Calculations on SrLaScO4 (I4mm) with MACE-MPA-0 (machine-learned potential) yield a ΔHf of -3.41 eV atom⁻¹.
Calculations on Ru2Cu3Al3 (P-6m2) with DFT (PBE) yield a ΔHf of -0.13 eV atom⁻¹.
With DFT (PBEsol), we obtain for ordered Sn0.5Ge0.25Si0.25 (Pmm2) a ΔHf of 0.11 eV atom⁻¹.
With DFT-LDA, we obtain for Sc2InGaB2N6 (C2) (remark: doubtful: it includes the strain energy of another functional's geometry) a ΔHf of -0.96 eV atom⁻¹.
Calculations on Al3B3N4Sb2 (P3m1) with TPSS (remark: doubtful: it includes the strain energy of another functional's geometry) yield a ΔHf of 0.06 eV atom⁻¹.
Calculations on Au10InBi (C2) with r2SCAN meta-GGA (remark: doubtful: it includes the strain energy of another functional's geometry) yield a ΔHf of -0.01 eV atom⁻¹.
With DFT (PBE), we obtain for SnCdSeTe (Pmm2) a ΔHf of -0.29 eV atom⁻¹.
Calculations on Ag2InAlSe4 (Aem2) with DFT (PBE) (remark: doubtful: it includes the strain energy of another functional's geometry) yield a ΔHf of -0.47 eV atom⁻¹.